Crystal; Symmetry; Method; Density of states within about 0.2 eV of the Fermi level [states/eV per atom]
MgTaSb; P4/nmm; LDA; 0.748